Task: estimate the r²SCAN+rVV10//rev-vdW-DF2 result for Mo(PF3)* → Mo* + PF3* on the Si-terminated (110) surface of Mo3Si (remark: this method puts whole depositions too far uphill).
Answer: reaction energy E_rxn, non-interacting separate adsorbates -0.06 eV

Q: What does RPBE//rev-vdW-DF2 give for decomposition of adsorbed CCHCHCCO to adsorbed CCHCHC and adsorbed CO on the Rh(211) surface (remark: not checked against measurements)?
A: The reaction energy E_rxn, non-interacting separate adsorbates is -1.03 eV.

Task: estimate the optB88-vdW//rev-vdW-DF2 result for CH3N(C)CH2CH(CH3)O(ads) → CH3N(C)CH2CH(CH2)O(ads) + H(ads) on the Ni(111) surface (remark: not checked against measurements).
Answer: reaction energy E_rxn, non-interacting separate adsorbates 0.65 eV

Q: What does rev-vdW-DF2 give for MoOF3(ads) → MoOF2(ads) + F(ads) on the Mo(110) surface (remark: this method puts whole depositions too far uphill)?
A: The reaction energy E_rxn, non-interacting separate adsorbates is -0.16 eV.

Q: What does rev-vdW-DF2 give for the elementary step cyclo[CH2CH2CH2CHCH]* → cyclo[CH2CH2CHCHCH]* + H* on the Ni/Si-terminated NiSi(111) surface (remark: not checked against measurements)?
A: The reaction energy E_rxn, non-interacting separate adsorbates is -0.59 eV.

Task: estimate the HSE06-D3(BJ)//r²SCAN+rVV10 result for the etch step (*C)SiH3 + H(g) → *CH + SiH3(g) (H• breaking the last Si-C back bond, from the C side; once the site has reacted with 2 H2) on 4H-SiC(0001):H (1 H per top Si) (0.98 nm² cell) (remark: not checked against measurements; may include the relief of strain in an etched pit; on the hexagonally stacked one of this polytype's two terraces).
Answer: energy of the separated products relative to the separated reactants -1.69 eV

Q: What does rev-vdW-DF2//r²SCAN+rVV10 give for the reaction N-H* + Ru(cymene)(chd) → N-Ru(chd)(cymene·H)* (Ru(cymene)(chd) = (1,3-cyclohexadiene)(p-cymene)ruthenium) on NH2/NH3-terminated AlN(0001), with NH2 on 3/4 and NH3 on 1/4 of the topmost Al atoms (1.00 nm² cell) (remark: not checked against measurements; the path runs on past a lower product; the polar slab has an unscreened field)?
A: The ΔE_rxn (separated reactants → adsorbed products) is 1.43 eV.

Task: estimate the optB88-vdW//rev-vdW-DF2 result for CH3C(O)CHCHCHCH(ads) → CH3C(O)CHCHCHC(ads) + H(ads) on the Ru(0001) surface (remark: not checked against measurements).
Answer: reaction energy E_rxn, non-interacting separate adsorbates -0.33 eV

Task: estimate the PBE0-D3(BJ) on r²SCAN+rVV10 geometries result for the reaction Si-O + HCl → Si-Cl + H-O of one molecule with one Si-O bond in amorphous SiO2 (at one 1.62 Å bond picked for a low transition state, with the attacked Si bonded to 4 O, and the leaving O to 2 Si at an angle of 128° to the bond) (remark: the same calculation in r2SCAN+rVV10 missed its lab check on reaction energies; a learned potential made the glass).
Answer: reaction energy relative to the gas-phase molecule and the pristine glass (negative = exothermic) 0.60 eV

Q: What does optB88-vdW//rev-vdW-DF2 give for the reaction CCC* → C2* + C* on Al-terminated RuAl(100) (remark: not checked against measurements)?
A: The reaction energy E_rxn, non-interacting separate adsorbates is 0.09 eV.

Q: What does rev-vdW-DF2 give for the dissociation of adsorbed Ta(C2H4)Br4 into adsorbed TaBr4 and C2H4 on the Al-terminated Al3Ta(110) surface (remark: this method puts whole depositions too far uphill)?
A: The reaction energy E_rxn, non-interacting separate adsorbates is -0.57 eV.

Q: What does rev-vdW-DF2 give for the reaction C2H5* → C2H4* + H* on Co/Si-terminated CoSi2(110) (remark: not checked against measurements)?
A: The reaction energy E_rxn, non-interacting separate adsorbates is -0.11 eV.

Q: What does r²SCAN+rVV10 give for the reaction Si-O + H2 → Si-H + H-O of one molecule with one Si-O bond in amorphous Si2N2O (at one 1.6 Å bond picked as typical, with the attacked Si bonded to 3 O and 1 N, and the leaving O to 2 Si at an angle of 145° to the bond) (remark: this method missed its lab check on reaction energies; a learned potential made the glass; the attacked bond doesn't fully break)?
A: The reaction energy relative to the gas-phase molecule and the pristine glass (negative = exothermic) is 2.22 eV.

Task: estimate the r²SCAN+rVV10 result for the reaction Ru(EtCp)2 → C14H17Ru* + H* (by C-H scission, on the surface's metal atoms; Ru(EtCp)2 = bis(ethylcyclopentadienyl)ruthenium) at a full inhibitor layer of ethanol (bound by EtOH → C2H5O* + ½ H2; 6.7 per nm²) on bare TiN(100) (1.78 nm² cell) (remark: not checked against measurements; other bonds change too).
Answer: ΔE_rxn (separated reactants → adsorbed products) 1.69 eV

Q: What does rev-vdW-DF2 on r²SCAN+rVV10 geometries give for the reaction Si-O + NH3 → Si-NH2 + H-O of one molecule with one Si-O bond in OSG (SiCOH) with a Si-CH2-Si to Si-O-Si ratio of 1:3 (Si32C16O48H32 cell) (lowest found in a search over such bonds) (remark: the same calculation in r2SCAN+rVV10 missed its lab check on reaction energies; the glass is a bond-switching model)?
A: The reaction energy relative to the gas-phase molecule and the pristine glass (negative = exothermic) is 0.12 eV.

Q: What does optB88-vdW//rev-vdW-DF2 give for the reaction IrH(PF3)2(a) → Ir(PF3)2(a) + H(a) on IrSi(011), Si termination, b < a < c axis convention (remark: this method puts whole depositions too far uphill)?
A: The reaction energy E_rxn, non-interacting separate adsorbates is -0.13 eV.